DFT results

cubic Pt (platinum) (Fm-3m, no. 225), O_i migration, path: the lowest for long-range travel by DFT-PBEsol (remark: this method missed its lab check) => minimum eigenvalue of ΔP_ij = P_ij(saddle) − ⟨P_ij(ground state)⟩, averaged over orientations, P being the elastic dipole tensor (positive for expansion) -2.8 eV, ΔP_2 (ΔP_1 ≤ ΔP_2 ≤ ΔP_3), principal values of the saddle-point elastic dipole minus the orientation-averaged ground-state dipole, positive = expansive 2.9 eV, highest principal value of the activation elastic dipole tensor (saddle point minus orientation-averaged ground state, positive for expansion) 3.7 eV
AlN(0001)-(2×2):H with N adatoms, reaction NH2(g) + H* → NH3(g) (abstraction by a radical) at a surface N adatom, cell cross-section 1.00 nm² parallel to the surface by ωB97M-V//r2SCAN+rVV10 (remark: not checked against measurements) => energy change on going from the separated reactants to the separated products 0.35 eV
bare Cu(111) slab, tetraisopropoxohafnium adsorbed on a full inhibitor layer of butanethiol (bound by BuSH → C4H9S* + ½ H2; 6.1 per nm²), less one molecule per cell,, cell footprint 1.48 nm² by transition-state theory on rev-vdW-DF2//r2SCAN+rVV10 (remark: not checked against measurements; with estimated vibrations) => decadic logarithm of the molecular desorption rate constant in s⁻¹ at 150 °C 12.1
monoclinic hafnium oxide (P21/c, no. 14), V_O, O site with CN = 4, charge q = 0, n_def = 1×10²⁰ cm⁻³ by HSE06 (partly with r2SCAN force constants) + T-matrix and Boltzmann transport (remark: the same calculation in r2SCAN missed its lab check; the host's anharmonic force constants fit less well than usual; a lower structure may have been missed; this charge state may not be the stable one) => mean defect scattering rate of 1.5 THz phonons 0.82 ns⁻¹, mean defect scattering rate of 2 THz phonons 3.1 ns⁻¹, mean defect scattering rate of 3 THz phonons 14 ns⁻¹, mean defect scattering rate of 4 THz phonons 22 ns⁻¹, mean defect scattering rate of 6 THz phonons 17 ns⁻¹, mean defect scattering rate of 8 THz phonons 18 ns⁻¹